DFT results

Calculations on the band of the O-H stretch of hydrogen-bonded OH bonded to Si (one mode per cell) at the reacting site before the step O-MoCl4* + H2O → O-MoCl3(OH)* + HCl (earlier: MoCl5 binds at O-H and loses Cl as HCl) on (101) surface of α-cristobalite SiO2 with 4.9 Q³ silanols/nm² (cell covering 1.6 square nanometres) with rev-vdW-DF2 (remark: such values missed their lab check in r2SCAN+rVV10) yield a ν̃_harm of 3485 cm⁻¹.